Formula & Space group & System & Method & Remark & Result \\
\hline
HNMe2 adsorbed on β-Si3N4(0001) with 6.0 Cl and 6.0 NH per nm² & - & intact molecule, surface coverage 0.67 nm^-2 & r2SCAN+rVV10 & - & shortest adsorbate-surface H(ads)···Cl(surf) contact (non-bonded) 2.86 Å \\
reaction Ru(dmpd)2* + O* → Ru(CH3C(CH)CHC(CH2)CH3)(dmpd)* + OH* on Ru(10-15) precovered with 5.9 O per nm² & - & 1.69 nm² cell, dmpd: 2,4-dimethylpentadienyl & RPBE//rev-vdW-DF2 & the layer rearranges into a higher form than its reference, and a lower one may exist; the search may have missed a lower arrangement of the layer; it binds differently on the clean surface; the clean surface's cell may differ in width & TS energy shift, covered minus clean surface, gas-referenced 3.36 eV \\
amorphous In-Ga oxide (In:Ga = 1:2) & - & Ga atom (bonded to 4 O; 3.79 Å from the defect) at an O vacancy (charge +2; the missing O was bonded to 1 In and 2 Ga; nearest metals Ga at 1.8 Å, In at 2.1 Å, Ga at 2.6 Å, Ga at 3.2 Å and In at 3.3 Å) & LAK on r2SCAN geometries & such values missed their lab check; a learned potential made the glass; includes a lasting rearrangement of the glass & ⁷¹Ga C_Q 10.0 MHz \\
slab model of the orthorhombic Pbcn ZrO$_2$ (001) surface (free-standing, 6 cation layers) & - & indexed with a = 5.0 Å, b = 5.6 Å, c = 5.2 Å, coverage of 1 H$_2$O per 28 Å² on each surface & one-shot HSE06 on r2SCAN+rVV10 orbitals and geometries & not checked against measurements; the Pbcn crystal isn't quite a minimum; it may have no barrier to the lower form; only metastable & energy with respect to the bulk monoclinic (P21/c) phase and isolated H$_2$O at 0 K 309.5 meV per cation \\
amorphous oxide with a metal composition of In:Ga:Zn = 5:1:6 & - & Zn atom (neighbours O at 1.93, 1.93 and 1.95 Å; H at 1.68 Å; nearest metal In at 3.15 Å; 1.68 Å from the defect) at interstitial H (charge -1; as H on metal; nearest metals Zn at 1.7 Å, In at 1.9 Å, Zn at 2.2 Å, Zn at 3.3 Å and In at 3.5 Å) & r2SCAN ΔSCF & not checked against measurements; a learned potential made the glass; usually not the lowest form at this charge; without the cell's charged background, about 0.2 eV higher per unit of positive charge & Zn 2p core-level binding energy shift relative to the Zn average in the defect-free film -0.17 eV \\
amorphous In-Ga oxide (In:Ga = 2:1) & - & O atom (bonded to 1 In and 2 Ga; 2.73 Å from the defect) at an O vacancy with one H 4.4 Å away (charge +1; as H on metal; the missing O was bonded to 1 In and 2 Ga; the metals nearest to the vacant site are Ga at 2.1 Å, Ga at 2.5 Å, In at 2.7 Å, In at 3.1 Å and Ga at 3.2 Å) & LAK on r2SCAN geometries & such values missed their lab check; a learned potential made the glass & NQCC C_Q for ¹⁷O 4.26 MHz \\
amorphous GeO2 & - & reaction Ge-O + HCl → Ge-Cl + H-O of one molecule with one Ge-O bond, at one 1.74 Å bond picked as typical, with the attacked Ge bonded to 4 O, and the leaving O to 2 Ge at an angle of 126° to the bond, in the product & r2SCAN+rVV10 & a learned potential made the glass; the attacked bond doesn't fully break & net atomic charge on the attacked Ge (Bader) 2.40 e; Bader charge q(O) of the leaving atom -1.27 e; Bader charge on the Cl atom of the molecule -0.55 e; Bader charge q(H) of the transferred atom 0.67 e \\
adsorbate-free β-Ga$_2$O$_3$(010) & - & N atom (bonded to 2 C and Hf, and to Ga of the surface; N-C 1.47 to 1.48 Å, N-Hf 2.51 Å, N-surface Ga 1.94 Å; one of 2 alike) of intact adsorbed HfCp(NMe2)3, coverage = 0.73/nm2 & r2SCAN on r2SCAN+rVV10 geometries & the surface is metastable, as it has a lower form; partly dissociated, with a bond stretched by over 18%; a bond of the surface opens & ground-state Bader charge of N -1.27 e; Bader charge of N with the core hole (hole charge included) -1.19 e; adsorbate's uptake of Bader electrons in response to core ionisation (overstates the charge transfer) 0.29 \\
titanium nitride (Ti$_2$N) & P4$_2$/mnm, tetragonal & vacancy-assisted La migration, occupying the Ti lattice site, associated with a missing Ti atom & optB86b-vdW on r2SCAN geometries & not checked against measurements; activation energies built on it missed their lab check & activation energy for migration in the [001] direction 3.50 eV; upper limit on the migration energy for diffusion in all three dimensions 3.98 eV; energy of the highest solute–vacancy exchange transition state above the lowest-energy solute–vacancy pair 3.50 eV \\
freestanding HfO$_2$ membrane with (111) faces and 5 cation layers, derived from the polar oIII polymorph (Pca2_1) & - & polar axis ∥ c, 4 O_ads (peroxide)/45 Å² on each face & r2SCAN+rVV10 & not checked against measurements; the relaxation didn't fully converge; unsure, as the film's gap is nearly or fully closed in r2SCAN+rVV10; without spin, though a triplet is lower in r2SCAN+rVV10; includes the effect of the field from its faces' net charge & surface excess energy per unit area relative to the parent crystal and gaseous O$_2$ at 0 K, averaged over both sides 2.410 J/m²; energy with respect to the bulk monoclinic (P21/c) phase and isolated O$_2$ at 0 K 720.4 meV per cation; energy of the peroxide-bearing film minus that of the bare film and the O$_2$ consumed, per added O 0.453 eV \\
adsorbed WOCl$_3$ on tetragonal WSi$_2$(112) (Si termination, Si precoverage 14.5 nm⁻²) & - & cell cross-section 1.24 nm^2 & RPBE//rev-vdW-DF2 & the same calculation in rev-vdW-DF2 missed its lab check on clean surfaces; the surface itself rearranges; the layer rearranges into a lower form than its reference; an adsorbed state may be short-lived; the search may have missed a lower arrangement of the layer & coverage-induced change in adsorption energy from the clean surface (positive if weaker) 0.21 eV \\
amorphous oxide with a metal composition of In:Ga:Zn = 5:1:3 & - & O atom (of a hydroxyl; neighbours Ga at 1.97 Å (which has 4 O), In at 2.16 Å (5 O), Zn at 2.35 Å (5 O); H at 0.994 Å; 0.99 Å from the defect) at interstitial H (charge +1; as a hydroxyl; nearest metals Ga at 2.3 Å, In at 2.5 Å, Ga at 2.8 Å, In at 2.9 Å and Zn at 3.0 Å) & LAK on r2SCAN geometries & such values missed their lab check; a learned potential made the glass; includes a lasting rearrangement of the glass; the sign means little, as η is near 1 & NQCC C_Q for ¹⁷O -4.15 MHz; EFG tensor asymmetry 0.95 \\
SiO$_2$ on (1$\bar{1}$00) 4H-SiC & - & Si atom (bonded to 3 C at 1.85 to 1.92 Å; 1.9 Å from the defect's centre; 5.6 Å into the 4H-SiC from the interface) at a C vacancy (charge 0; 5.6 Å into the 4H-SiC from the interface) in a stack & HSE06 ΔSCF & atoms' shifts narrowly missed their lab check; one small model of the interface; the frozen core made Si's shifts 12% too large in test molecules & Si 2p chemical shift relative to the same atom in the absence of the defect -0.54 eV \\
reaction SiC(CH3)(NCH3)2* → Me-amd* + Si* on Ni/Si-terminated NiSi(010) (axes b < a < c) & - & Me-amd: N,N'-dimethylacetamidinate & RPBE//rev-vdW-DF2 & not checked against measurements; the surface itself rearranges; a pose that displaces a surface atom is lower & reaction energy at infinite separation of the adsorbed species -1.25 eV \\
reaction chd* → cyclo[CH2CHCHCHCHCH]* + H* on Rh(111) precovered with 1.9 (Cp) per nm² & - & 1.57 nm² cell, chd: 1,3-cyclohexadiene & harmonic transition-state theory on rev-vdW-DF2 & this method missed its lab check on clean surfaces' barriers; may be too fast, as any rise to the separated fragments isn't counted & log10 k$_f$(200 °C) in s⁻¹ 10.1; log10 k$_f$(300 °C) in s⁻¹ 10.6; log10 k$_f$(400 °C) in s⁻¹ 11.0 \\
first intermediate in the aqueous cleavage of the Ge-Si bond of Ge(OH)$_3$-SiH$_3$ (a cluster model of SiGe) by OH⁻ with N(CH$_3$)$_4$⁺ & - & 3 further explicit waters, etchant at 1 mol/L, its parts already together, associative path; at this point: adduct & ωB97M-V/SMD//B3LYP-D4 & - & WBI of the Ge–Si bond to the leaving group 0.89; central Ge atomic charge (IAO) 1.31 e; net atomic charge of the leaving Si from IAO population analysis 0.35 e \\
low quartz (SiO$_2$) & - & Hf-on-Si substitution neighboring a native O interstitial (Hf$_\text{Si}$–O$_\text{i}$), most favourable atomic arrangement for each defect charge & HSE & not checked against measurements & defect relaxation volume in charge state -1 at E$_F$ = E$_{VBM}$ 32.5 Å3; defect relaxation volume in charge state -1 at E$_F$ = E$_{CBM}$ 15.7 Å3 \\
gaseous TaO(OH)(OtBu)2 & - & name: bis(tert-butoxo)(hydroxo)oxotantalum & ωB97M-V//ωB97X-D3(BJ) & - & O(2p) character of the hole left by vertical ionisation 69 %; C(2p) character of the hole left by vertical ionisation 23 %; H(1s) character of the hole left by vertical ionisation 4 %; rms radius of the orbital vacated by ionization without geometry relaxation 2.5 Å \\
gaseous CuCl2 & - & name: copper dichloride & CCSD(T)//ωB97X-D3(BJ) & - & adiabatic EA 4.38 eV \\
Mo(OH)F$_5$ + H$_2$O → Mo(OH)$_2$F$_4$ + HF protolysis transition state in the gas phase & - & on the singlet surface & ωB97X-D3(BJ) & - & breaking molybdenum–fluorine bond distance 2.23 Å; MBO(Mo–F) for the breaking bond 0.45; breaking hydrogen–oxygen bond distance 1.26 Å; MBO(H–O) for the breaking bond 0.38; d(Mo–O) of the forming bond 2.05 Å; Mayer bond order of the incipient Mo···O bond 0.79 \\
aqueous [WOF2(OH)3]²⁻ & - & octahedral, doublet & ωB97M-V/SMD//B3LYP-D4 with 12 explicit outer waters & - & net IAO charge on the outer-sphere waters -0.59 e \\
protolytic cleavage of a ligand from Ti(CH$_3$)Cl$_3$ by CH$_3$CH(CH$_3$)OH yielding Ti(CH$_3$CH(CH$_3$)O)(CH$_3$)Cl$_2$ and HCl in the gas phase & - & - & CCSD(T)//ωB97X-D3(BJ) & the same calculation in ωB97M-V missed its lab check on activation energies; its basis overbinds saddles with such heavy atoms, so the barrier is probably too low & Δ‡H at 298 K (singlet PES, referenced to separated reactants) 8.9 kJ mol⁻¹ \\
post-reaction complex of the gas-phase protolysis SiF$_3$OCH$_3$ + CH$_3$OH → SiF$_2$(OCH$_3$)$_2$ + HF & - & spin singlet & ωB97X-D3(BJ) & - & Si–F separation for the bond that undergoes scission in the reaction 3.72 Å; Si-F Mayer bond order (bond broken by the reaction) 0.00; H–O separation for the bond that undergoes scission in the reaction 1.66 Å; H-O Mayer bond order (bond broken by the reaction) 0.08; distance between the Si and O atoms that become bonded in the reaction 1.63 Å; Si–O Mayer BO (bond made in the reaction) 1.12 \\
gas-phase insertion pathway from SiH(CH$_3$)$_3$ + SiCl$_2$ to CH$_3$Si(CH$_3$)$_2$SiHCl$_2$ & - & - & transition-state theory with Eckart tunneling on PBE0-D3(BJ)//ωB97X-D3(BJ) & the same calculation in ωB97M-V missed its lab check on rates; may be far slower at low pressure & log10 of the high-pressure-limit rate constant (cm³ molecule⁻¹ s⁻¹) at 100 °C -18.6; log10 of the high-pressure-limit rate constant (cm³ molecule⁻¹ s⁻¹) at 200 °C -17.8; log10 of the high-pressure-limit rate constant (cm³ molecule⁻¹ s⁻¹) at 300 °C -17.2; log10 of the high-pressure-limit rate constant (cm³ molecule⁻¹ s⁻¹) at 400 °C -16.8 \\